How well do first-principles methods describe cubic perovskite CsPbCl3?

Density. Calculations give 4.16 g/cm³ with r2SCAN+rVV10, 3.943 g/cm³ with DFT (PBE), 4.059 g/cm³ with r2SCAN meta-GGA, 4.192 g/cm³ with DFT (PBEsol), 4.379 g/cm³ with DFT-LDA and 4.17 g/cm³ with HSEsol. Measurements give 4.168 g/cm³ (cubic perovskite, 323 K, X-ray).

Bulk modulus. Calculations give 22.9 GPa with PBE0, 24.8 GPa with MS2, 25.2 GPa with optB86b-vdW, 22.3 GPa with revTPSS, 23.9 GPa with PBE+D3, 24.95 GPa with r2SCAN meta-GGA, 24.5 GPa with rev-vdW-DF2, 21.85 GPa with DFT (PBE), 25.15 GPa with DFT (PBEsol), 22.2 GPa with revPBE+D3, 19.1 GPa with BLYP, 25.4 GPa with r2SCAN+D4, 24.01 GPa with PBE+D3(BJ) and 22.8 GPa with HSE06 hybrid DFT. In the lab it is 20.5 GPa (cubic perovskite, 323 K, adiabatic, from single-crystal constants, pulse ultrasonic elastic constants).

Shear modulus. Calculations give 10.6 GPa with optB86b-vdW, 9.63 GPa with LAK, 10.02 GPa with DFT (PBEsol), 9.86 GPa with HSE06 hybrid DFT, 9.63 GPa with AM05, 9.91 GPa with PET-OMAD-S+D3(BJ) (machine-learned potential), 10.49 GPa with r2SCAN meta-GGA, 8.52 GPa with BLYP, 10 GPa with BEEF-vdW, 10.6 GPa with SCAN, 10.48 GPa with PBE+D3(BJ), 10.5 GPa with r2SCANh, 9.34 GPa with DFT (PBE) and 10.84 GPa with DFT-LDA. In the lab it is 5.67 GPa (cubic perovskite, 323 K, Hill average of single-crystal constants, pulse ultrasonic elastic constants).